Computed values

Crystal	Functional	Remark	Result
ScSi on GaAs(110)	r2SCAN meta-GGA	-	interface energy E_int -0.376 J m⁻²
body-centered tetragonal In(101)/hexagonal Sc5Ge3(10-10)	r2SCAN+rVV10	-	work of interfacial separation 2.15 J m⁻²; closest atomic contact across the interface 2.77 Å; interfacial contact potential 0.786 eV
CoGa in contact with Ge(111)	r2SCAN meta-GGA	-	interface energy E_int 0.868 J m⁻²
CH/SnSe heterobilayer	r2SCAN+rVV10	-	binding energy Eb 15.7 meV/Å^2; interlayer distance 2.75 Å; interfacial dipole step ΔV -0.236 eV
fcc Al(111)/tetragonal CsAuCl3(112)	r2SCAN+rVV10	this method failed a lab check: work of separation	work of interfacial separation 1.35 J m⁻²
tetragonal Mo5Ge3(100)/orthorhombic Sr2Si(100)	r2SCAN+rVV10	-	closest atomic contact across the interface 2.52 Å; interface dipole barrier 2.13 eV
C49-TiSi2 in contact with InAs(001)	r2SCAN with HSE06 band edges	this method failed a lab check: a barrier's change between two contacts on one III–V crystal; this method failed a lab check: a barrier's change between two nitrides or other such compounds on Si or Ge	Schottky barrier height for electrons -0.326 eV; Schottky barrier height for holes 0.575 eV
C15 NdPt2(110)/cubic TaN(100)	r2SCAN+rVV10	-	work of interfacial separation 2.28 J m⁻²; closest atomic contact across the interface 2.25 Å; interfacial contact potential 0.759 eV
WCu2Se4 (2L)	r2SCAN+rVV10	this method failed a lab check: work of separation	interlayer separation energy 0.308 J m⁻²
orthorhombic Bi2TeO5(100) with a fcc Pt(100) overlayer	r2SCAN+rVV10 with HSE06 band edges	this method failed a lab check: a barrier's change between two metals on one substrate	Schottky barrier height for electrons 1.48 eV; Schottky barrier height for holes 1.61 eV
P-3m1 BaMg2Sb2(0001) on Fd-3m Ge(111)	r2SCAN+rVV10	-	work of interfacial separation 1.13 J m⁻²; closest atomic contact across the interface 2.68 Å; interface dipole barrier -1.19 eV
fcc Ag(111)/trigonal SnS2(0001)	r2SCAN+rVV10	this method failed a lab check: work of separation	work of interfacial separation 0.788 J m⁻²